Within hybrid DFT (HSE06), AgAu3C4N4S4 (Pm) (remark: doubtful: it includes the strain energy of another functional's geometry) is found to have an alloy formation enthalpy from the Pnnm parent compounds AgCNS and AuCNS of 6.172 meV/atom.
Within HISS, AgAuC₂N₂S₂ (Pmn2₁, #31) (remark: doubtful: the cell and its end members may not have kept one structure) is found to have an alloy formation enthalpy from the Pnnm parent compounds AgCNS and AuCNS of 8.256 meV/atom.